RPBE gives Al self-diffusion along the Σ19 (331)[1-10] symmetric tilt grain boundary in fcc Al (remark: the same calculation in r2SCAN missed its lab check) a vacancy formation energy of Al of 0.51 eV and a self-interstitial formation energy E_f^SIA of Al of 0.37 eV.